compound & case & method & remark & result \\
\hline
a Ge dangling bond (backed by three Ge) near the interface of HfO2 on Ge(001) & 0.6 Å into the Ge from interface 1, the upper (001) face of Ge against HfO2, total charge +1, reaction: Ge-H + H on an anion → bare Ge + H2 & HISS & one path at one site in one model; an end point may not be fully relaxed; may include a change elsewhere in the stack; more than one step, with one saddle converged; the path dips below its start; not checked against measurements & ΔE‡ (forward) 2.40 eV \\
O vacancy near the SiO$_2$/Si$_{0.75}$Ge$_{0.25}$(001) interface, with Si$_{0.75}$Ge$_{0.25}$ strained to Si & 0.9 Å into the Si0.75Ge0.25 from interface 1, total charge 0, reaction: among the atoms of Si-Si + NH3, a step that breaks N-H and forms Si-H & r2SCAN meta-GGA & one path at one site in one model; a more direct path may be much lower; not checked against measurements & ΔE‡ (forward) 0.46 eV; reverse barrier 0.87 eV \\